Calculated properties

Q: What does r2SCAN+rVV10 give for the band of the rock of CH3 bonded to C (mixed with the wag of CH2 bonded to C and Si; one mode per cell) at the reacting site after the step O-H* + Si(nPr)(OMe)3 → O-Si(nPr)(OMe)2* + MeOH on hydroxylated α-cristobalite SiO₂(101) (single silanols, 4.9 OH/nm²) (lateral cell size 1.6 nm²) (remark: not checked against measurements; the product may have lower forms)?
A: The infrared intensity (per cell, field normal to the surface) is 1.1 km/mol.

Task: estimate the DFT-HSE06 result for the In_Hf-Zr_Hf complex in monoclinic HfO₂ (No. 14) (charge +1, spin 1, about C1 symmetry, nucleus: Hf with 7 O at 2.07 to 2.19 Å, 3.71 Å from the atom with the most spin) (remark: the isotropic part lacks core polarization).
Answer: isotropic ¹⁷⁷Hf hyperfine coupling a -11.3 MHz and axial ¹⁷⁷Hf hyperfine coupling b (A∥ = a + 2b) 0.37 MHz